Simulation summary

* wurtzite-stannite HgCu$_{2}$GeS$_{4}$ (Pmn2$_{1}$), substitutional Si impurity at the Ge site (Si$_{\mathrm{Ge}}$), 1 of 4 replaced: PET-OMAD-S (machine-learned potential) substitution energy -0.83 eV
* Sn$_{2}$ZnPt$_{9}$ (P4/mmm), neutral Sn-on-Pt antisite (Sn$_{\mathrm{Pt}}$) (site 4 of 4), 24-atom host supercell: r2SCAN electronic DOS in a window of about ±0.4 eV centered on the Fermi energy 0.290 states/eV per atom
* (11-20) AlGeP surface (P3m1), 7.8 Å thick: HSEsol calculated bandgap energy 1.02 eV
* (11-20) HgCdSSe surface (P3m1), 8.5 Å thick: HSE06 calculated minimum direct energy gap 2.071 eV